Q: What does r²SCAN0+SOC give for MgHgZn2S4 (space group R3m)?
A: The theoretical minimum vertical band gap is 2.914 eV.

Q: What does r²SCAN give for Ta2Al3Sn (space group Fmmm) (remark: without LO-TO splitting)?
A: The top zone-centre optical mode is 365 cm-1.

Q: What does HSE06 give for ordered MoGe0.5Si1.5 (space group #5)?
A: The theoretical energy gap is 0.0 eV.

Task: estimate the r²SCAN result for SnPb2SiO8 (space group C2/m).
Answer: CBM effective mass 0.16 mₑ

Q: What does r²SCAN+SOC give for Hf2RhCu (space group P4/mmm)?
A: The density of electronic states g(E) within roughly 0.2 eV on either side of the Fermi level is 0.902 states/eV per atom and the mean magnitude of the group velocity on the Fermi surface is 3.611 10⁵ m/s.

Task: estimate the MACE-MPA-0 (machine-learned potential) result for RbLiNa2SeS (space group #44).
Answer: lowest q = 0 optical phonon frequency ν_opt (minus sign if imaginary) -126.9 cm-1

Experimentally, LiO (P63/mmc) at ambient pressure has a density of 2.31 g/cm³.
Task: estimate the r²SCAN result for dilithium peroxide (space group #189) (at a pressure of 9 GPa).
Answer: unit-cell edge length a 5.136 Å, c-axis lattice parameter 3.848 Å, crystal density 2.600 g/cm^3, mean nearest-neighbour (NN) spacing 1.736 Å, shortest O–neighbor distance in the first coordination shell 1.496 Å and d_max from O to its first coordination shell 1.511 Å

Q: What does MS-PBEl give for Rb2WOCl5 (space group #107) (uniaxially strained by +0.75% along [001])?
A: The density of electronic states g(E) within roughly 0.2 eV on either side of the Fermi level is 0.455 states/eV per atom.

Task: estimate the HISS result for CaZr2TeO8 (space group #65).
Answer: lowest q = 0 optical phonon frequency ν_opt (minus sign if imaginary) 116.7 cm-1

Task: estimate the LDA result for In2B3Sb5 (space group #160) (remark: doubtful: it includes the strain energy of another functional's geometry).
Answer: enthalpy of formation 0.4 eV/atom

Task: estimate the PBEsol result for CsNa2Sb (space group #166).
Answer: bulk modulus B 11 GPa

Q: What does PET-OMAD-S (machine-learned potential) give for Ge3TiO8 (space group #47)?
A: The atomic volume is 10 Å³/atom.

Q: What does optB88-vdW give for SrNi2As2 (space group #139) (-1.5% isotropic strain within the (100) plane) (remark: without LO-TO splitting)?
A: The top zone-centre optical mode is 239 cm-1.

Task: estimate the r²SCAN+D3(BJ)-ATM result for Li2InAlSe2S2 (space group #5).
Answer: theoretical energy gap 2.4 eV

Q: What does r²SCAN give for Ge3Si2C (space group I-4m2) (+0.5% biaxial strain in the (001) plane)?
A: The εzz (z normal to the (001) plane) is -0.317 %.

Q: What does PBEsol give for Sc2NbZn (space group P4/mmm)?
A: The density of electronic states g(E) within roughly 0.2 eV on either side of the Fermi level is 0.890 states/eV per atom, the mean magnitude of the group velocity on the Fermi surface is 2.933 10⁵ m/s, the shear modulus (VRH average) is 40.14 GPa, the isotropic Young's modulus in the Voigt–Reuss–Hill (VRH) scheme is 105.1 GPa, the elastic modulus C11 is 135.7 GPa and the elastic modulus C12 is 54.92 GPa.

Q: What does HSE06 give for EuGe2 (space group I4/mmm)?
A: The density of electronic states g(E) within roughly 0.2 eV on either side of the Fermi level is 0.454 states/eV per atom, the spin polarization ratio near the Fermi energy is 4.94 % and the largest on-site spin moment is 6.897 μ_B.

Q: What does r²SCAN give for HfNbSi2CGe3 (space group #8)?
A: The lowest q = 0 optical phonon frequency ν_opt (minus sign if imaginary) is 59.70 cm-1.

Q: What does HLE16 give for YCuSnSe2S (space group #9) (+2.4% isotropic strain within the (100) plane)?
A: The theoretical minimum vertical band gap is 1.966 eV.

Q: What does HSE06 give for Ti2GaN (space group #166) (at a pressure of 10 GPa)?
A: The density of electronic states g(E) within roughly 0.2 eV on either side of the Fermi level is 0.271 states/eV per atom and the mean magnitude of the group velocity on the Fermi surface is 4.685 10⁵ m/s.

Task: estimate the GFN1-xTB (tight binding) result for Al3BP2As2 (space group #25).
Answer: atomic volume 19 Å³/atom

Q: What does PBE0 give for ordered Sc0.5Al0.5N (space group #160)?
A: The theoretical minimum vertical band gap is 5.090 eV.

Q: What does PBEsol give for beta-antimony dioxide (remark: without LO-TO splitting)?
A: The top zone-centre optical mode is 757 cm-1.

Q: What does r²SCAN give for K2ScCl5 (space group #123)?
A: The lowest q = 0 optical phonon frequency ν_opt (minus sign if imaginary) is -34.39 cm-1, the mean clamped-ion dielectric constant is 2.514, the direction-averaged n(0) is 1.586 and the Δn (ne − no) is 0.031.